Formula	Case	Theory	Remark	Quadrupole coupling C_Q of ⁷¹Ga [MHz]
amorphous In-Ga oxide (In:Ga = 1:2)	Ga atom (bonded to 5 O; 3.36 Å from the defect) (the lower in coupling of 2 such) at an O vacancy holding one H (charge -1; as H on metal; the missing O was bonded to 2 In and 2 Ga; nearest metals In at 1.8 Å, Ga at 2.0 Å, In at 2.1 Å, Ga at 2.5 Å and Ga at 3.7 Å)	LAK on r2SCAN geometries	such values missed their lab check; a learned potential made the glass; metals trap two of the electrons, and in HSE06 such forms are almost never as stable as charge +1	-14.6